Calculated properties

| crystal | symmetry | functional | remark | density of states N(E) averaged over approximately EF ± 0.4 eV [states/eV per atom] |
|---|---|---|---|---|
| In7Cu3Ni4 | P3m1 | PBE | doubtful | 0.763 |